Simulation summary

amorphous In-Zn oxide (In:Zn = 5:1), O atom (bonded to 3 In; 2.89 Å from the defect) at an O vacancy holding two H (charge 0; as two H on metals; the missing O was bonded to 3 In; nearest metals In at 1.8 Å, In at 2.2 Å, In at 2.3 Å, In at 3.1 Å and In at 3.3 Å) / LAK on r2SCAN geometries (remark: such values missed their lab check; a learned potential made the glass; includes a lasting rearrangement of the glass) / C_Q(¹⁷O) 5.30 MHz